First-principles data

Calculations on Cd6MnTe7 [R3m] with DFT-PBEsol (remark: doubtful: the gap is so narrow that the bands may be inverted) yield a m_e* of 0.05 m0.
With DFT (r2SCAN), we obtain for O6TeW [Cmmm] (under biaxial strain of +0.8% in the (100) plane) a m_e* of 0.37 m0.